Simulation summary

monoclinic HfO2 (#14), pair made of barium incorporated on the hafnium sublattice and interstitial fluorine, -1 charge state, on the oxygen site with 3 hafnium neighbors between 2.04 and 2.14 Å by DFT-r2SCAN -> Bader charge of O (one atom 3.1 Å from the defect's centre) -1.27 e, Bader charge of O (one atom 3.2 Å from the defect's centre) -1.35 e, Bader charge of O (one atom 3.5 Å from the defect's centre) -1.34 e, Bader charge of O (one atom 3.6 Å from the defect's centre) -1.35 e, Bader charge of O (mean over 2 atoms 3.9 Å from the defect's centre) -1.35 e, Bader charge of O (one atom 4.0 Å from the defect's centre) -1.29 e
β-Si3N4(0001) surface with 6.0 F and 6.0 NH per nm², O atom (bonded to C and Hf; accepting an H bond from N; one of 4 alike) of intact adsorbed Hf(OMe)4, surface coverage 0.67 nm⁻² by r2SCAN on r2SCAN+rVV10 geometries (remark: at best metastable, as a reacted form is lower) -> Bader charge of O (ground state) -1.22 e, Bader charge of O (with the core hole, counting its charge) -0.70 e, adsorbate's gain of Bader electrons with the core hole (which overstates the charge transfer) 0.07, range of the initial-state O 1s shifts over the like atoms (highest less lowest) 0.40 eV
cuprite Cu2O, pair made of zinc incorporated on the copper sublattice and a vacancy on the copper sublattice, q = 0 by DFT-r2SCAN -> Bader charge of O (mean over 4 atoms 2.0 Å from the defect's centre) -1.13 e, Bader charge of Cu (mean over 4 atoms 2.7 Å from the defect's centre) 0.53 e, Bader charge of Cu (mean over 3 atoms 3.2 Å from the defect's centre) 0.54 e, Bader charge of Cu (mean over 4 atoms 3.7 Å from the defect's centre) 0.55 e
diamond-cubic Ge (#227), pair made of an antimony substitutional and interstitial oxygen, at the measured lattice, charge +1, atom: O with 2 Ge at 1.79 to 1.80 Å, part of the defect by DFT-r2SCAN -> Bader charge of O (ground state) -1.22 e
hydroxylated hexagonal La2O3(0001) surface at a coverage of 10.0 OH nm⁻², surface O atom (bonded to 2 La, and to Al of the adsorbate; accepting an H bond from O; 0.4 Å below the adsorbate-free surface's top heavy atom) beside the adsorbed product of the step O-H* + O-AlMe2* → (O)2AlMe* + CH4 (earlier: AlMe3 monomer binds at O-H and loses Me as CH4), surface coverage 0.83 nm⁻² by r2SCAN on r2SCAN+rVV10 geometries (remark: one of several forms of this termination; the surface is metastable, as it has a lower form; the product may have lower forms; a little less sure, as it converged slowly) -> Bader charge of O (with the core hole, counting its charge) -0.89 e
2×1-reconstructed Si(100) slab with both atoms of every dimer singly H-terminated, O atom (in NO; bonded to N) of reacted NO (inserted into a surface Si-Si bond), surface coverage 0.85 nm⁻² by r2SCAN on r2SCAN+rVV10 geometries (remark: other products may be lower) -> Bader charge of O (ground state) -0.51 e, local spin moment of O (ground state) 0.42 μB
cubic Y2O3, pair made of germanium incorporated on the yttrium sublattice and a vacancy on the oxygen sublattice, charge +3, on the Y site with 6 O at 2.25 to 2.33 Å, atom: O with 1 Ge at 1.81 Å and 3 Y at 2.37 to 2.72 Å, 1.8 Å from the defect by DFT-r2SCAN -> Bader charge of O (ground state) -1.40 e, change in the Bader charge of O (from the perfect crystal) 0.07 e
hydroxylated anatase TiO2(001), with 4.7 terminal OH per nm², surface O atom (bonded to H and 2 Ti; 1.2 Å below the adsorbate-free surface's top heavy atom) beside reacted NF3 (split into NO (with O from the slab, with no bond to the surface) and 3 × F (on Ti)), coverage 0.78 per nm² by r2SCAN on r2SCAN+rVV10 geometries (remark: the real surface's full reconstruction is left out; other products may be lower) -> Bader charge of O (ground state) -1.26 e, Bader charge of O (with the core hole, counting its charge) -0.84 e
α-Al2O3, pair made of chlorine incorporated on the oxygen sublattice and gallium incorporated on the aluminum sublattice, q = -1 by DFT-r2SCAN -> Bader charge of O (one atom 3.0 Å from the defect's centre) -1.64 e, Bader charge of Al (one atom 3.2 Å from the defect's centre) 2.50 e, Bader charge of Al (one atom 3.4 Å from the defect's centre) 2.52 e, Bader charge of O (mean over 2 atoms 3.6 Å from the defect's centre) -1.67 e, Bader charge of O (mean over 2 atoms 3.9 Å from the defect's centre) -1.69 e, Bader charge of O (one atom 4.1 Å from the defect's centre) -1.68 e
amorphous Ta2O5 layer between (001)-oriented TiN electrodes with an additional 5.2 oxygen atoms per square nanometre, O atom (bonded to 1 Ti at 1.84 Å and 1 Ta at 1.92 Å with an angle of 153°; 3.5 Å from the defect's centre; 2.0 Å into the amorphous Ta2O5 from the electrode's outer plane) at interstitial H (2.4 Å into the amorphous Ta2O5 from the electrode's outer plane) in a stack by DFT-r2SCAN (remark: one small model of the interface) -> Bader charge of O (ground state) -1.13 e, gain of electrons on the atom with a core hole (in the bands within about 1 eV of the Fermi level) 0.00
HfZrO4 (Pc), Ga on Hf's site next to W on Hf's site, polar orthorhombic phase, Hf and Zr in alternate (001) planes, charge +1 by DFT-r2SCAN -> Bader charge of O (mean over 2 atoms 2.9 Å from the defect's centre, the higher in value of 2 sorts there) -1.25 e, Bader charge of O (mean over 2 atoms 3.3 Å from the defect's centre) -1.30 e, Bader charge of O (one atom 3.4 Å from the defect's centre) -1.31 e, Bader charge of O (one atom 3.6 Å from the defect's centre) -1.16 e, Bader charge of O (one atom 3.8 Å from the defect's centre) -1.31 e, Bader charge of Zr (one atom 4.5 Å from the defect's centre) 2.68 e
(101)-oriented α-cristobalite SiO2 with a single-silanol surface concentration of 4.9 × 10¹⁴ cm⁻², O atom (in C5O5W; bonded to C; 3.6 Å above the adsorbate-free surface's top heavy atom; one of 4 alike) of the adsorbed product of the step W(CO)6 → W(CO)5* + CO, surface coverage 0.61 nm⁻² by r2SCAN on r2SCAN+rVV10 geometries (remark: the product may have lower forms) -> Bader charge of O (ground state) -1.14 e, Bader charge of O (with the core hole, counting its charge) -0.68 e, adsorbate's gain of Bader electrons with the core hole (which overstates the charge transfer) 0.06, range of the initial-state O 1s shifts over the like atoms (highest less lowest) 0.08 eV
bare θ-TaN(0001), ending in Ta, O atom (in C3H7O; bonded to C, and to 3 Ta of the surface) of reacted iPrOH (split into C3H7O (on Ta) and H (on Ta)), surface coverage 1.12 nm⁻² by r2SCAN on r2SCAN+rVV10 geometries (remark: the surface is metastable, as it has a lower form; other products may be lower) -> Bader charge of O (ground state) -1.23 e, Bader charge of O (with the core hole, counting its charge) -0.77 e, adsorbate's gain of Bader electrons with the core hole (which overstates the charge transfer) 0.43
hydroxylated (-111) surface of monoclinic ZrO2 with 4.5 bridging OH groups per nm², O atom (bonded to C, and to Zr of the surface) of intact adsorbed tricarbonyl(1,3-cyclohexadiene)ruthenium, surface coverage 0.75 nm⁻² by r2SCAN on r2SCAN+rVV10 geometries -> Bader charge of O (ground state) -1.20 e, Bader charge of O (with the core hole, counting its charge) -0.73 e, adsorbate's gain of Bader electrons with the core hole (which overstates the charge transfer) 0.09
tetragonal SrTiO3 (#140), technetium incorporated on the titanium sublattice, charge +3, atom: O with 1 Tc at 1.86 Å, 1 Ti at 2.16 Å and 4 Sr at 2.75 to 2.90 Å, 1.9 Å from the defect by DFT-r2SCAN -> Bader charge of O (ground state) -1.12 e, change in the Bader charge of O (from the perfect crystal) 0.19 e
(010) β-Ga2O3 hydroxylated to 5.8 bridging and 5.8 terminal OH/nm², surface O atom (bonded to 2 Ga, and to Si of the adsorbate; 0.6 Å below the adsorbate-free surface's top heavy atom) beside the adsorbed product of the step O-H* + Si2Cl6 → O-Si(SiCl3)Cl2* + HCl (SiCl3 = trichlorosilyl), surface coverage 0.73 nm⁻² by r2SCAN on r2SCAN+rVV10 geometries (remark: the product may have lower forms) -> Bader charge of O (ground state) -1.45 e, Bader charge of O (with the core hole, counting its charge) -0.87 e
wurtzite ZnO (#186), pair made of sodium incorporated on the zinc sublattice and interstitial lithium, q = 0 by DFT-r2SCAN -> Bader charge of O (mean over 2 atoms 1.7 Å from the defect's centre) -1.34 e, Bader charge of O (mean over 2 atoms 2.8 Å from the defect's centre) -1.31 e, Bader charge of Zn (mean over 4 atoms 2.8 Å from the defect's centre) 1.25 e, Bader charge of O (mean over 2 atoms 2.9 Å from the defect's centre) -1.29 e, Bader charge of Zn (one atom 3.7 Å from the defect's centre) 1.25 e, Bader charge of O (mean over 2 atoms 3.7 Å from the defect's centre) -1.28 e
amorphous SiO2 layer between (001)-oriented TaN electrodes with an additional 4.0 oxygen atoms per square nanometre, O atom (bonded to 1 Si at 1.60 Å and 1 Ta at 1.88 Å with an angle of 176°; 3.1 Å from the defect's centre; 1.8 Å into the amorphous SiO2 from the electrode's outer plane) at O on N's site (in the electrode's outer plane) in a stack by DFT-r2SCAN (remark: one small model of the interface) -> Bader charge of O (ground state) -1.46 e, gain of electrons on the atom with a core hole (in the bands within about 1 eV of the Fermi level) -0.02
amorphous HfO2 sandwiched between Ti3AlC(001) electrodes, added O atom (bonded to 1 Al at 1.85 Å, 1 Hf at 2.02 Å and 2 Ti at 2.22 to 2.36 Å; 1.2 Å outside the electrode's outer plane) at interstitial O (1.2 Å outside the electrode's outer plane) in a stack by DFT-r2SCAN (remark: one small model of the interface; includes a wider rearrangement of the stack; the stack's own moments are left out) -> Bader charge of O (ground state) -1.50 e
ZrSiO4 (I41/amd), La on Zr's site next to a vacancy of O, charge +1 by DFT-r2SCAN -> Bader charge of O (mean over 4 atoms 3.3 Å from the defect's centre) -1.49 e, Bader charge of Si (one atom 3.4 Å from the defect's centre) 3.16 e, Bader charge of O (one atom 3.5 Å from the defect's centre) -1.53 e, Bader charge of O (one atom 4.9 Å from the defect's centre) -1.47 e, Bader charge of O (one atom 5.1 Å from the defect's centre) -1.61 e, Bader charge of Si (one atom 6.2 Å from the defect's centre) 3.19 e
zircon-type HfSiO4, phosphorus incorporated on the silicon sublattice, charge -1, atom: O with 1 P at 1.57 Å and 2 Hf at 2.20 to 2.24 Å, 1.6 Å from the defect by DFT-r2SCAN -> Bader charge of O (ground state) -1.46 e, change in the Bader charge of O (from the perfect crystal) 0.02 e
rhombohedral perovskite LaAlO3, pair made of hafnium incorporated on the aluminum sublattice and a vacancy on the aluminum sublattice, q = -2 by DFT-r2SCAN -> Bader charge of O (one atom 4.0 Å from the defect's centre) -1.44 e, Bader charge of Al (mean over 3 atoms 4.3 Å from the defect's centre) 2.51 e, Bader charge of La (mean over 3 atoms 4.5 Å from the defect's centre) 2.13 e